DFT results

Formula & System & Functional & Remark & Result \\
\hline
bare, unpassivated NiSi(010) (space group No. 62, Pnma setting, b shortest) & surface Ni atom (bonded to 4 Si, and to C and Zn of the adsorbate; 0.2 Å above the adsorbate-free surface's top heavy atom) beside reacted ZnMe2 (split into CH3Zn (on Ni and Si) and CH3 (on Si)), adsorbed at an areal density of 0.89/nm² & RPBE ΔSCF on r2SCAN+rVV10 geometries & its lab check passed, but had no case like this; the thin slab distorts; the surface is metastable, as it has a lower form; its calibration, in a metal, may not carry over; other products may be lower & Ni 2p3/2 core-level binding energy relative to E_F (calibrated against one experimental peak) 852.92 eV \\
clean (110) surface of NiAl & surface Ni atom (bonded to 6 Al and 4 Ni, and to Ge of the adsorbate; 0.1 Å below the adsorbate-free surface's top heavy atom) beside reacted GeCl4 (split into Cl3Ge (on Al and Ni) and Cl (on Al and Ni)), adsorbed at an areal density of 1.08/nm² & PBEsol ΔSCF on r2SCAN+rVV10 geometries & its lab check passed, but had no case like this; other products may be lower & Ni 2p3/2 core-level binding energy relative to E_F (calibrated against one experimental peak) 853.27 eV; Ni 2p3/2 chemical shift referenced to the substrate's own Ni 2p3/2 line 0.40 eV \\